DFT (r2SCAN) gives Sb-121 Moessbauer spectrometry of Co₃Sb(PO₄)₄ [Pm, no. 6] an antimony isomer shift referenced to InSb of 7.88 mm/s, a Mössbauer quadrupole coupling of antimony of -5.21 mm/s, a Vzz(Sb) of 11.9 ×10²¹ V/m² and an EFG asymmetry parameter η at the Sb site of 0.64.